[DFT (PBEsol)] LiYSe2 (R3m): hole mass (harmonic mean over directions) = 0.437 m_e